Simulation summary

Be6Li6K8GeF30 in No. 143 by HSE → computed min. direct gap 8.80 eV
MgBa2H6 in No. 164 by r²SCAN+rVV10 → ρ_calc 4.05 g/cm3, energy above the lowest-energy combination of other phases -28 meV/atom, cohesive energy per atom 2.85 eV atom⁻¹